Simulation summary

Calculations on a neutral Pd vacancy (11-fold site) in SrPd6Sb4 (P-6m2) (33-atom cell, from the pure elements) with LAK (remark: doubtful: it includes the strain energy of another functional's geometry) yield a formation energy of 0.66 eV. With HSEsol, we obtain for TiSi3C4(010) surface (#8) (7.8 Å film) a calculated smallest direct gap of 1.817 eV. With r²SCAN-L, we obtain for IrNbTaTi (#216) a density of states within about 0.4 eV of the Fermi level of 0.826 states/eV per atom. With r²SCAN, we obtain for the (001) surface of ThPt2 (I4/mmm) (14.3 Å film) a mean distance to the nearest neighbour of 2.895 Å, a distance between the film's outermost nuclei of 11.62 Å and a shortest distance between two atoms of 2.854 Å. Calculations on a Sn-on-Ga substitution (SnGa) (next to 6 Ga, 1 Rh, 4 Ru and 3 Sc) in Ga4RhRu2Sc (#166) (1 in 16) with rev-vdW-DF2 yield a density of states within about 0.4 eV of the Fermi level of 0.381 states/eV per atom. With HSE06, we obtain for ZnCa4O5 (#79) a calculated smallest direct gap of 4.908 eV. With r²SCAN, we obtain for the (11-20) surface of ScPtNiGa (P-6m2) (4.1 Å film) a mean distance to the nearest neighbour of 2.493 Å, a distance between the film's outermost nuclei of 2.149 Å and a shortest distance between two atoms of 2.425 Å. Calculations on an In-on-Al substitution (InAl) (5-fold site) in Al3LaSi (#107) (1 in 15) with LAK (remark: doubtful: it includes the strain energy of another functional's geometry) yield a substitution energy of 0.56 eV. With HSE06, we obtain for ordered AgGaS0.5Se1.5 (#5) a formation energy of -0.59 eV/atom. Calculations on Mo3V3Sb2 (#155) with PET-OMAD-S (machine-learned potential) yield a volume of 15.3 Å³/atom. Calculations on MnZr5Sb2 (#140) with r²SCAN yield a magnetic moment of 0.21 μB/atom. With HSE06, we obtain for MgHg4S4Se (Imm2) a calculated band gap of 0.74 eV. Calculations on MoTiHf2N2(010) surface (#38) (11.2 Å film) with PET-OMAD-S (machine-learned potential) yield a surface energy of 2.32 J/m2. With HSE06, we obtain for AuFeSr2O6(11-20) surface (#148) (8.4 Å film) (remark: not the ground state) a magnetic moment of 0.30 μB/atom. Calculations on alpha-PbO2-type SnO2 (#60) with HSE06 (remark: doubtful) yield a hole mass (harmonic mean over directions) of 1.498 m_e. Calculations on AgNi3Ca2Sb4 (#115) with MVS yield a density of states within about 0.4 eV of the Fermi level of 0.485 states/eV per atom. With MACE-MPA-0 (machine-learned potential), we obtain for Fe5S4 (#87) an elastic constant C44 of 51.46 GPa, a highest zone-centre vibration of the computed cell of 358.9 cm⁻¹, a Poisson's ratio (Hill average) of 0.256, a longitudinal speed of sound in a polycrystal of 4.901 km/s, a transverse speed of sound in a polycrystal of 2.806 km/s and an elastic Debye temperature of 394.7 K. Calculations on ordered YP0.8Sb0.2(11-20) surface (#166) (4.0 Å film) with rev-vdW-DF2 yield a calculated band gap of 0.79 eV. Calculations on a Ge-on-As substitution (GeAs) in Cu2CaAs2 (#164) (1 in 18) with r²SCAN yield a lattice constant a of 4.048 Å, a lattice constant c of 6.748 Å, a mean distance from the doped site to its 4 nearest neighbours of 2.414 Å and a change in volume per atom of 0.205 %. Calculations on a Sn-on-Sb substitution (SnSb) in Sc3Sb2Te (#12) (1 in 10) with PBEsol yield a density of states within about 0.4 eV of the Fermi level of 0.363 states/eV per atom. With r²SCAN+rVV10, we obtain for a Sc-on-Pb substitution (ScPb) (site 2 of 2) in Pb2TlLiO6 (#146) (1 in 8) a net spin moment of the cell of 1 μB and a largest spin moment on one atom of 0.176 μB. With HSE06, we obtain for the (001) surface of K2MgH4 (I4/mmm) (6.7 Å film) an ionization potential of 4.13 eV. With SCAN+rVV10, we obtain for a Cd-on-In substitution (CdIn) (site 3 of 3) in ordered In0.75Ga0.25Se (#2) (1 in 12) (remark: doubtful: it includes the strain energy of another functional's geometry) a substitution energy of 0.78 eV. Calculations on MoLuO4Cl (#2) with CHGNet 0.3.0 (machine-learned potential) yield a volume of 17.3 Å³/atom. Calculations on a neutral Y vacancy (8-fold site) in Y3RhZn2 (P4/mmm) (24-atom cell) with PBEsol yield a density of states within about 0.4 eV of the Fermi level of 0.728 states/eV per atom. Calculations on Pd7SeTe8 (Cm) (far pair) with r²SCAN-L (remark: doubtful: it includes the strain energy of another functional's geometry) yield an interaction energy of the pair (negative for attraction) of 0.053 eV. Calculations on a neutral vacancy on the In sublattice (VIn) (4-fold site) in AlIn2N2As (#156) (24-atom cell, from the pure elements) with PBEsol yield a formation energy of 4.87 eV. Calculations on a neutral vacancy on the S sublattice (VS) (site 4 of 4) in HgCd5S4Te2 (#1) (24-atom cell, from the pure elements) with r²SCAN yield a formation energy of 1.56 eV. With r²SCAN+rVV10, we obtain for a neutral vacancy on the Mn sublattice (VMn) in ZnMn2C (#194) (32-atom cell, from the pure elements) a formation energy of 2.62 eV. Calculations on Ge-III(100) surface (8.9 Å film, hydrogen-capped) with r²SCAN yield a surface energy relative to the bulk and H2 molecules of 0.385 J/m². Calculations on a neutral W-on-Mo antisite defect (W_Mo) (site 1 of 2) in VMo2WS8 (#156) (36-atom cell) with r²SCAN+D3(BJ) yield a density of states within about 0.4 eV of the Fermi level of 0.104 states/eV per atom, a spin polarisation near the Fermi level of -49.35 %, a net spin moment of the cell of 2.89 μB and a largest spin moment on one atom of 0.947 μB. Calculations on a Zn-on-Ga substitution (ZnGa) (next to 4 As) in ordered Ga0.5Al0.5As0.5Sb0.5 (#160) (1 in 8) with PBEsol yield a calculated gap between filled and empty levels of 0.000 eV.